Nb6Cu7 (R-3m) was studied in HISS, where its density of states within about 0.4 eV of the Fermi level equals 0.784 states/eV per atom.
Substitutional antimony on the niobium site in L10 NbIr (1/16 substitution) was studied in r2SCAN-L, where its density of states within about 0.4 eV of the Fermi level equals 0.779 states/eV per atom.
Within DFT (PBEsol), a neutral helium interstitial defect in TaBi6O12 (R-3) (38 atoms per supercell) (remark: doubtful: the cells may differ in a second way, such as a distortion that only some of them made, so their differences needn't come from the stated change) is found to have a density of states within about 0.4 eV of the Fermi level of 0.104 states/eV per atom.
Within DFT (PBEsol), Ta4Cr7Mo (Cmm2) (dopants close together) is found to have a density of states within about 0.4 eV of the Fermi level of 1.048 states/eV per atom and an interaction energy of the pair (negative for attraction) of -0.015 eV.